Compound & Case & Functional & Remark & Residual energy change ΔE (relaxed slab and departed species at rest minus unperturbed slab and free projectile) [eV] \\
\hline
F/Si(100)-(2×1) (two F per dimer, one on each atom) & one impact of a neutral 50 eV Ar atom, incident along the normal, aimed at a point 0.1 Å from the highest Si atom, on a line that passes 0.59 Å from F 1.5 Å above the top and 0.10 Å from Si at the top, slab at 0 K & r²SCAN+rVV10 on r²SCAN geometries & not checked against measurements; one trajectory, not a mean & 3.74 \\